Formula, System, Method, Remark, Result
"I-adsorbed δ-Ni2Si(100) (Ni termination, axis order b < a < c)", 1.05 nm² cell, optB88-vdW//rev-vdW-DF2, "not checked against measurements; at best metastable in rev-vdW-DF2; a forced packing, past saturation", "average formation energy per adsorbate at a coverage of 8.6 nm⁻², relative to gas-phase I2 -1.01 eV"
Al(CH3) adsorbed on Al-terminated θ-CuAl2(001), 1.46 nm² cell, r2SCAN+rVV10//rev-vdW-DF2, not checked against measurements; the surface itself rearranges; lies above a mixture of thinner and denser layers in rev-vdW-DF2, "average formation energy per adsorbate at a coverage of 2.7 nm⁻², relative to bulk Al and gas-phase CH4 and H2 0.33 eV; average formation energy per adsorbate at a coverage of 4.1 nm⁻², relative to bulk Al and gas-phase CH4 and H2 0.22 eV"
SiCl* on Si-terminated PtSi(011) (axis setting b < a < c), 1.58 nm² cell, rev-vdW-DF2, not checked against measurements, "average formation energy ΔE_form per adsorbed species at 0.6 adsorbates/nm², with gaseous SiH4, HCl and H2 as references -1.25 eV; average formation energy ΔE_form per adsorbed species at 2.5 adsorbates/nm², with gaseous SiH4, HCl and H2 as references -1.38 eV; average formation energy ΔE_form per adsorbed species at 3.8 adsorbates/nm², with gaseous SiH4, HCl and H2 as references -1.35 eV; average formation energy ΔE_form per adsorbed species at 6.3 adsorbates/nm², with gaseous SiH4, HCl and H2 as references -1.34 eV; average formation energy ΔE_form per adsorbed species at 8.2 adsorbates/nm², with gaseous SiH4, HCl and H2 as references -1.26 eV; average formation energy ΔE_form per adsorbed species at 8.9 adsorbates/nm², with gaseous SiH4, HCl and H2 as references -1.19 eV"
adlayer of (CH3)3CN on the Si termination of TaSi2(10-12), 1.53 nm² cell, RPBE//rev-vdW-DF2, "not checked against measurements; the surface itself rearranges; may be far too high, as forms that rebuild the surface were set aside", "average formation energy ΔE_form per adsorbed species at 4.6 adsorbates/nm², with gaseous CH4, NH3 and H2 as references 5.08 eV"
adlayer of atomic Ru on Ru/Si-terminated CsCl-type RuSi(110), 0.97 nm² cell, optB88-vdW//rev-vdW-DF2, not checked against measurements, "E_form per adsorbate (mean, 1.0 nm⁻², μ_Ru = bulk Ru) 1.77 eV"
an adlayer of MeCp on Ir(211), 1.09 nm² cell, rev-vdW-DF2, "not checked against measurements; a forced packing, past saturation", "average formation energy per adsorbate at a coverage of 3.7 nm⁻², relative to gas-phase CH4 and H2 4.75 eV"
adlayer of SiCl on the Si termination of NbSi2(10-12), 1.53 nm² cell, r2SCAN+rVV10//rev-vdW-DF2, not checked against measurements, "average formation energy ΔE_form per adsorbed species at 0.7 adsorbates/nm², with gaseous SiH4, HCl and H2 as references -1.68 eV; average formation energy ΔE_form per adsorbed species at 2.6 adsorbates/nm², with gaseous SiH4, HCl and H2 as references -1.71 eV; average formation energy ΔE_form per adsorbed species at 3.9 adsorbates/nm², with gaseous SiH4, HCl and H2 as references -1.69 eV; average formation energy ΔE_form per adsorbed species at 7.8 adsorbates/nm², with gaseous SiH4, HCl and H2 as references -1.36 eV; average formation energy ΔE_form per adsorbed species at 8.5 adsorbates/nm², with gaseous SiH4, HCl and H2 as references -1.28 eV"
atomic fluorine adsorbed as a layer on Ni/Si-terminated NiSi(111), 1.16 nm² cell, rev-vdW-DF2, "not checked against measurements; the surface itself rearranges; may be far too high, as forms that rebuild the surface were set aside", "average formation energy per adsorbate at a coverage of 13.8 nm⁻², relative to gas-phase F2 -3.70 eV"